Crystal & Space group & Theory & Refractive index n & Linear birefringence \\
\hline
RhVO4 & I4_1md & r2SCAN, of the electrons alone, at long wavelengths & 3.949 & 0.242 \\